The (010) surface of RbCO2 (space group Pbam) (11.3 Å film) was studied in r2SCAN+D3(BJ), where its workfunction equals 3.9 eV. The (100) surface plane of Mg-Hf-Bi compound MgHfBi (space group P4/nmm) (t_film = 6.5 Å) was studied in DFT (r2SCAN), where its workfunction equals 4.0 eV. Within optPBE-vdW, the (101) surface of HfSb2 (space group I4/mcm) (4.5 Å film) is found to have a workfunction of 4.6 eV. Within HSEsol, the Sc5SiSe4(100) surface (space group I4/m) (t_film = 8.6 Å) (remark: doubtful) is found to have a workfunction of 3.0 eV. Within DFT-PBEsol, a (010) film of Mg2PtAg3O6 (about 14 Å thick ({11-20} on the underlying hexagonal axes), with Ba for the outermost Mg) is found to have a workfunction of 2.7 eV. Within hybrid DFT (HSE06), a thin film exposing the (100) face of tin telluride (SnTe5) (~11 Å thick) is found to have a workfunction of 5.2 eV. The (11-20) surface plane of Y-Pd-Zn-Ga compound YPd2ZnGa2 (space group P-3m1) (t_film = 6.4 Å) was studied in DFT-PBEsol, where its workfunction equals 4.4 eV. The (101) surface plane of magnesium tin antimonide (Mg4SnSb) (space group P4/mmm) (t_film = 7.8 Å) was studied in DFT (r2SCAN), where its workfunction equals 3.6 eV. Within hybrid DFT (HSE06), the (110) surface plane of Zr-Sn compound Zr8Sn (space group I4/mmm) (t_film = 20.4 Å) is found to have a workfunction of 3.9 eV. The (001) surface plane of yttrium tantalum carbide (Y2Ta2C3) (space group C2/m) (t_film = 5.4 Å) was studied in DFT (LDA), where its workfunction equals 4.1 eV. The (001) surface plane of Pt-Cu compound PtCu (space group I41/amd) (t_film = 20.9 Å) was studied in WC, where its workfunction equals 5.5 eV. The (001) surface of MnPd10 (space group C2/m) (11.8 Å film) was studied in r2SCAN+rVV10, where its workfunction equals 4.8 eV. The (001) surface plane of Pt-Cu compound PtCu2 (space group I41/amd) (t_film = 5.6 Å) was studied in r2SCAN+SOC, where its workfunction equals 5.3 eV. Within DFT (r2SCAN), the (11-20) surface plane of zirconium carbide (Zr3C) (space group R-3m) (t_film = 8.1 Å) is found to have a workfunction of 3.1 eV. Within BEEF-vdW, the (10-10) surface plane of magnesium copper phosphide (MgCuP) (space group P-62m) (t_film = 5.4 Å) is found to have a workfunction of 3.8 eV. The (10-10) surface of TaCrN (space group P31m) (4.4 Å film) was studied in DFT-PBEsol, where its workfunction equals 3.9 eV.